LaGaSi (C2/m, No. 12) / GGA-PBEsol / electronic DOS in a window of about ±0.2 eV centered on the Fermi energy 0.499 states/eV per atom / direction-averaged Drude plasma frequency 2.887 eV / orientation-averaged ρλ product 25.03 10⁻¹⁶ Ω m²
MoTi3N4 (Pmmm, No. 47) / DFT-LDA / electronic DOS in a window of about ±0.2 eV centered on the Fermi energy 0.514 states/eV per atom
YHfAu4 (P4/mmm, No. 123) / r²SCAN+SOC / electronic DOS in a window of about ±0.2 eV centered on the Fermi energy 0.263 states/eV per atom
CdI2-type TiTe2, strained +4.5% in shear between [1-100] and [0001] / rVV10 / electronic DOS in a window of about ±0.2 eV centered on the Fermi energy 0.523 states/eV per atom / mean magnitude of the group velocity on the Fermi surface 3.692 10⁵ m/s / strain energy 2.479 meV per atom / shearing stress 0.590 GPa
Ti3In5 (Pmmm, No. 47) / SCAN / electronic DOS in a window of about ±0.2 eV centered on the Fermi energy 0.540 states/eV per atom
δ-HfN / DFT-LDA / electronic DOS in a window of about ±0.2 eV centered on the Fermi energy 0.287 states/eV per atom / mean magnitude of the group velocity on the Fermi surface 11.38 10⁵ m/s
Ti3Sn (Pm-3m, No. 221), +0.8% (001) biaxial strain / GGA-PBEsol / electronic DOS in a window of about ±0.2 eV centered on the Fermi energy 1.464 states/eV per atom / mean magnitude of the group velocity on the Fermi surface 2.005 10⁵ m/s / strain energy 0.306 meV per atom / mean in-plane stress (negative in compression) 0.235 GPa
CrB-type ScSi (Cmcm), at 2.5 GPa / r²SCAN-L / electronic DOS in a window of about ±0.2 eV centered on the Fermi energy 0.506 states/eV per atom / mean magnitude of the group velocity on the Fermi surface 4.350 10⁵ m/s
Pd2CuSn4 (R-3m, No. 166), strained +1.8% in shear between [0001] and [1-100] / WC / electronic DOS in a window of about ±0.2 eV centered on the Fermi energy 0.374 states/eV per atom / strain energy 0.843 meV per atom / shearing stress 0.722 GPa
YScPdAg (Amm2, No. 38) / optB88-vdW / electronic DOS in a window of about ±0.2 eV centered on the Fermi energy 0.703 states/eV per atom / mean magnitude of the group velocity on the Fermi surface 3.714 10⁵ m/s
Pb2TaO4 (I4/mmm, No. 139), at 2 GPa / r²SCAN+rVV10 / electronic DOS in a window of about ±0.2 eV centered on the Fermi energy 0.376 states/eV per atom
Ga2Al2P3Bi (P3m1, No. 156) / DFT-LDA / electronic DOS in a window of about ±0.2 eV centered on the Fermi energy 0.142 states/eV per atom